Calculated properties

A sheet of HgHI (P1) (1 layer) was studied in r²SCAN+D3(BJ), where its E_vac − E_VBM equals 6.41 eV.
The (100) surface of CuSn2GaO4 (C2/m) (16.9 Å film) was studied in HISS, where its E_vac − E_VBM equals 5.25 eV.
the Pb2RuNaO6 (001) surface (No. 14) (slab thickness = 4.0 Å) was studied in DFT (PBEsol), where its E_vac − E_VBM equals 4.87 eV.
Within DFT (PBEsol), the In3Se2S2 (110) surface (No. 12) (slab thickness = 14.8 Å) is found to have an E_vac − E_VBM of 5.24 eV.
Within HSEsol, a sheet of Hf3S2SeTe3 (R3) (4 layers) is found to have an E_vac − E_VBM of 5.02 eV.
the PbSrSe2 (110) surface (No. 123) (slab thickness = 15.4 Å) was studied in BLYP, where its E_vac − E_VBM equals 3.89 eV.
the ZnHg2Cd2S5 (100) surface (No. 119) (slab thickness = 4.0 Å) was studied in DFT-LDA, where its E_vac − E_VBM equals 5.73 eV.
Within DFT (PBEsol), the GaBNP (11-20) surface (No. 156) (slab thickness = 9.5 Å) is found to have an E_vac − E_VBM of 5.08 eV.
the strontium trisulfide (010) surface (No. 41) (slab thickness = 12.1 Å) was studied in HSE06 hybrid DFT, where its E_vac − E_VBM equals 5.48 eV.
A sheet of AgCrO3F (C2/m) (2 layers) was studied in DFT-LDA, where its E_vac − E_VBM equals 7.88 eV.
Within r2SCAN meta-GGA, the zirconium tetrafluoride (001) surface (No. 14) (slab thickness = 11.5 Å) is found to have an E_vac − E_VBM of 10.47 eV.
the Al2CuAgS4 (100) surface (No. 121) (slab thickness = 13.3 Å) was studied in DFT (PBEsol), where its E_vac − E_VBM equals 5.91 eV.
Within DFT (PBEsol), the scandium(III) telluride (0001) surface (No. 167) (slab thickness = 9.9 Å) is found to have an E_vac − E_VBM of 5.31 eV.
the CdMgS2 (11-20) surface (No. 160) (slab thickness = 6.1 Å) was studied in HISS, where its E_vac − E_VBM equals 6.97 eV.
the Ga2TiF8 (010) surface (No. 12) (slab thickness = 10.3 Å) was studied in HSE06 hybrid DFT, where its E_vac − E_VBM equals 7.49 eV.
the WLa2N4 (010) surface (No. 70) (slab thickness = 8.0 Å) was studied in r2SCAN meta-GGA, where its E_vac − E_VBM equals 4.38 eV.